We ran r2SCAN+U+rVV10 on Cu(NH3)2CO3 in P21/c and found that its largest spin moment within a sphere is 0.65 μB and its best other order less best altermagnet is -0.9 meV per magnetic atom.